Simulation summary

formula	symmetry	case	functional	remark	result
trigonal ordered Mg0.25Cd0.25Zn0.5Te	P3m1	-	DFT (PBEsol)	without LO-TO splitting	highest optical phonon frequency at Γ 274 cm^-1
cubic GaIr2Ni	Fm-3m	Co-on-Ir substitution (Co_{Ir}), 1/16 substitution	DFT (PBEsol)	-	electronic density of states near the Fermi level (within about 0.4 eV) 0.999 states/eV per atom; DOS spin polarization near EF -22.10 %; total spin moment per cell 12.08 μB; highest spin magnetic moment among all atomic sites 1.488 μB